Simulation summary

crystal & system & theory & remark & result \\
\hline
amorphous HfO$_{2}$ surface with 6.7 F atoms per nm² & reaction Ru(tmm)(CO)3 → Ru(tmm)(CO)2* + CO (Ru(tmm)(CO)3 = tricarbonyl(trimethylenemethane)ruthenium), simulation cell cross-section 1.19 nm² & HSE06-D3(BJ)//r²SCAN+rVV10 & r2SCAN+rVV10 missed its lab check on barriers; one patch of a glass that a learned potential made; the slab has a lower form & ΔE‡ (from the adsorbed state) 1.92 eV; transition-state energy relative to the separated reactants 0.78 eV \\
bare TiN(100) & reaction [C4H9S]* + Y(MeCp)3 → MeCp* + [C4H9S]Y(MeCp)2 (Y(MeCp)3 = tris(methylcyclopentadienyl)yttrium) at a full inhibitor layer of butanethiol (bound by BuSH → C4H9S* + ½ H2; 5.6 per nm²), 1.78 nm² cell & rev-vdW-DF2//r²SCAN+rVV10 & not checked against measurements; an inhibitor lifts off the surface, over an unknown barrier; from a constrained structure, not a true saddle; the reference layer relaxed to a lower form & transition-state energy relative to the separated reactants 4.84 eV \\